Calculated properties

At the PBEsol+SOC level, NbCoCu$_4$ (F-43m, cubic) (on the lattice of NbIrCu4) shows a total magnetic moment per atom of 0.0 μ_B/atom.

At the r2SCAN level, Sr$_4$CrFeO$_6$ (C2/m, monoclinic) (+1.6% uniaxial strain along [001], other dimensions held) shows a total magnetic moment per atom of 0.0 μ_B/atom.

According to PBEsol, PtNi6Au (P4/mmm) (-2.25% biaxial strain in the (001) plane) has a total magnetic moment per atom of 0.5 μ_B/atom.

According to PBEsol, Y$_2$MnNi$_4$Sb$_3$ (P-4m2, tetragonal) has a total magnetic moment per atom of 0.4 μ_B/atom.

According to PBEsol, Nb$_2$Co (P-3m1, trigonal) has a total magnetic moment per atom of 0.3 μ_B/atom.

At the AM05 level, TiCrIrZn (F-43m, cubic) (spins up-up-down-down) shows a total magnetic moment per atom of 0.0 μ_B/atom.

At the v2-sregTM level, CaCoNiGe$_2$ (P4$_2$/mmc, tetragonal) shows a total magnetic moment per atom of 0.2 μ_B/atom.

According to HSE06, CrPd$_8$ (I4/mmm, tetragonal) (spins ferromagnetic) has a total magnetic moment per atom of 0.2 μ_B/atom.

According to HSE03, monoclinic NaNiO$_2$ (+1.5% biaxial strain in the (001) plane) has a total magnetic moment per atom of 0.2 μ_B/atom.

At the r2SCAN level, Nb$_3$VO$_8$ (Pmmm, orthorhombic) (-0.8% uniaxial strain along [100]) shows a total magnetic moment per atom of 0.3 μ_B/atom.

At the rMGGAC level, Hf$_2$VS$_6$ (R-3, rhombohedral) (at 1 GPa) shows a total magnetic moment per atom of 0.1 μ_B/atom.

According to HSE06, FePt2Ga (P4/mmm) has a total magnetic moment per atom of 0.9 μ_B/atom.

According to SOGGA11, Fe4Co3Ni (I4/mmm) (on the lattice of Fe4Ir3Ni) has a total magnetic moment per atom of 2.0 μ_B/atom.

According to HSE06, BaMn2Sn2 (I4/mmm) has a total magnetic moment per atom of 0.0 μ_B/atom.

At the HSE06 level, Cs$_5$CoSO$_2$ (P4/mmm, tetragonal) shows a total magnetic moment per atom of 0.2 μ_B/atom.

According to r2SCAN, Ba$_2$FeTaO$_6$ (P4/mmm, tetragonal) (P4/mmm order with 67% unlike pairs) (remark: not the ground state) has a total magnetic moment per atom of 0.5 μ_B/atom.

According to PBEsol, FeH$_3$ (Pm-3m, cubic) has a total magnetic moment per atom of 0.1 μ_B/atom.

At the LDA+U level, TlMnF$_3$ (Pm-3m, cubic) (+1% uniaxial strain along [001]) shows a total magnetic moment per atom of 0.0 μ_B/atom.

At the vdW-DF-cx level, U2NiZnSn2 (P-6m2) (+3% biaxial strain in the (0001) plane) shows a total magnetic moment per atom of 0.9 μ_B/atom.

According to PBEsol, ZrTa2Fe3 (P4/mmm) (+2.4% biaxial strain in the (001) plane, other dimensions held) has a total magnetic moment per atom of 0.3 μ_B/atom.

According to LDA, MnPS$_3$ (C2/m, monoclinic) has a total magnetic moment per atom of 0.0 μ_B/atom.

At the LDA level, Ca$_2$CoPt$_3$ (C2/m, monoclinic) shows a total magnetic moment per atom of 0.0 μ_B/atom.

At the PBEsol level, MnFeGe (P6$_3$/mmc, hexagonal) shows a total magnetic moment per atom of 0.9 μ_B/atom.

According to vdW-DF2, Fe$_2$InSi (P4/mmm, tetragonal) has a total magnetic moment per atom of 0.4 μ_B/atom.